We ran r²SCAN+U+rVV10 on monoclinic CsLiCo2Si4O10F2 (C2/m, no. 12) and found that its V/N is 12.4 Å³ per atom.
When orthorhombic Ca2PbSnPo3Te (Pmmm, no. 47) is calculated with r²SCAN+rVV10, the V/N is 34.3 Å³ per atom.
We ran r2SCAN on orthorhombic Sr2ZnGeS5 (Pbca, no. 61) and found that its density is 3.70 g/cc, its signed distance to the hull of all other phases (positive above) is 14 meV/atom and its energy of cohesion is 4.11 eV/atom.
We ran r2SCAN on the (01-11) surface of Nb13B2N5 (P3) and found that its surface energy is 2.81 J m⁻².
We ran r2SCAN on trigonal ThC (P3m1, no. 156) and found that its E_form is -0.38 eV/atom. In the lab, ThC (cubic, Fm-3m) shows a formation enthalpy of -126.4 kJ/mol (298 K).
When rhombohedral WCo3B2 (R-3m, no. 166) is calculated with r2SCAN, the E_form is -0.17 eV/atom.
When W4B (P-4m2) is calculated with r2SCAN, the V/N is 13.7 Å³ per atom.
When tetragonal AlTaO4 (I41/a, no. 88) is calculated with PBEsol, the G-modulus is 72.4 GPa and the E-modulus is 198 GPa.
We ran r²SCAN+rVV10 on BaCaSi (P-62m) and found that its E_form is -0.49 eV/atom.
When orthorhombic ZrTiMn2Ge2 (Pmc21, no. 26) is calculated with r2SCAN, the G-modulus is 82 GPa and the E-modulus is 199 GPa.
We ran r2SCAN on CaTi5Ag (C2/m) and found that its calculated bandgap is 0.00 eV.
We ran r2SCAN on InZr3N5 (Cmc21) and found that its magnetic moment is 0.00 Bohr magnetons per atom.